First-principles data

Task: estimate the r2SCAN result for the Nb$_{\mathrm{i}}$ (q = 0) defect in NbSi$_2$C$_3$ (space group P3m1) (24-atom supercell).
Answer: largest shift of a host atom 0.961 Å